DFT results

According to GGA-PBEsol, IrCo5 in C2/m (+1.5% [100] uniaxial strain) has a mean density of states in a window of roughly ±0.2 eV centred on EF of 1.361 states/eV per atom, a spin polarization ratio near the Fermi energy of -39.69 %, a maximum local spin moment of 1.763 μB, a strain-induced change in total energy of 2.632 meV atom⁻¹ and a tension-positive uniaxial stress of 5.310 GPa.